interstitial N at the MoSi₂(110)/TaN(0001) coincidence interface (tetragonal MoSi₂, Ta-terminated WC-type TaN), solute coverage 1 atom per 0.71 nm², 4:9 coincidence cell, 0.1° rotation, TaN strained 2.8% and 2.5% / PBEsol (remark: not checked against measurements; an idealized interface, with no sites tried inside the TaN) / energy of the solute at its most stable segregation site minus that at an interstitial site in bulk MoSi₂ -4.16 eV
N on an interstitial site at the (211) twin boundary in C11b-structured MoSi₂, minimum-energy interstitial configuration, one solute per 0.85 nm² / r²SCAN (remark: not checked against measurements) / energy of the segregated solute minus that of the solute at an interstitial site in bulk MoSi₂ -2.26 eV
interfacial carbon interstitial in coincidence-matched tetragonal MoSi₂(110)/3C-SiC(111) with the SiC slab terminated by Si, solute coverage 1 atom per 0.71 nm², 4:9 coincidence cell, 0.1° rotation, SiC strained -2% and -2.3% / RPBE (remark: not checked against measurements; an idealized interface, with no sites tried inside the SiC) / energy of the solute at its most stable segregation site minus that at an interstitial site in bulk MoSi₂ -4.17 eV
interstitial C at the coincidence interface of tetragonal MoSi2(110) with β-Si3N4(0001), most stable interstitial site, one solute atom per 0.53 nm², matched at 3:1 surface cells, rotated by 29.9°, Si3N4 strained by 3.1% and 2.8% / r²SCAN (remark: not checked against measurements; an idealized interface, with no sites tried inside the Si3N4) / energy of the segregated solute minus that of the solute at an interstitial site in bulk MoSi₂ -4.98 eV